Q: What does DFT (r2SCAN) give for Br substituting for O (site 1 of 3) in SiO2 (C2/c) (4.17% Br)?
A: The calculated largest eigenvalue gap in the neighborhood of the Fermi level is 2.622 eV and the calculated E$_{LUMO}$ − E$_{HOMO}$ is 2.131 eV.
In the lab, undoped SiO2 (quartz, P3121) shows a band gap of 9.0 eV (approximate).

Q: What does hybrid DFT (HSE06) give for BeZnS2 (I-42d)?
A: The calculated largest eigenvalue gap in the neighborhood of the Fermi level is 4.159 eV and the calculated E$_{LUMO}$ − E$_{HOMO}$ is 4.159 eV.